A Si dangling bond (backed by three Si, a model of the Pb1 centre) with added SH near the interface of Si4O5N2 on Si(001) (1.1 Å into the Si from interface 2) was studied in HISS (remark: one site in one model; the site was built around H, so may be tight; a lower structure may be missing; not checked against measurements), where its binding energy (positive if bound) relative to a free SH radical (charge +1 before and after) equals 1.05 eV, its binding energy (positive if bound) relative to a free SH radical (charge 0 before and after) equals 1.45 eV, its binding energy (positive if bound) relative to a free SH radical (Fermi level at the VBM of Si) equals 1.23 eV, its binding energy (positive if bound) relative to a free SH radical (Fermi level at mid-gap of Si) equals 1.45 eV and its binding energy (positive if bound) relative to a free SH radical (Fermi level at the CBM of Si) equals 1.45 eV.

a C dangling bond (backed by three Si) with added SH near the interface of SiO2 on the polar faces of 4H-SiC (0.9 Å deep in 4H-SiC, interface 2, C-face (000-1) 4H-SiC/SiO2) was studied in HISS (remark: one site in one model; the site was built around H, so may be tight; a lower structure may be missing; not checked against measurements), where its binding energy (positive if bound) relative to a free SH radical (charge +1 before and after) equals 2.35 eV, its binding energy (positive if bound) relative to a free SH radical (charge 0 before and after) equals 1.68 eV, its binding energy (positive if bound) relative to a free SH radical (Fermi level at the VBM of 4H-SiC) equals 2.25 eV, its binding energy (positive if bound) relative to a free SH radical (Fermi level at mid-gap of 4H-SiC) equals 1.68 eV and its binding energy (positive if bound) relative to a free SH radical (Fermi level at the CBM of 4H-SiC) equals 0.28 eV.